DFT results

S_Ni substitution at the CSL Σ9 (221)[1-10] symmetric tilt boundary in NiAl (CsCl structure), A = 0.74 nm² per solute
functional: DFT-r2SCAN
remark: not checked against measurements
segregation energy from a substitutional site in bulk NiAl (negative if bound) (most stable site): -1.28 eV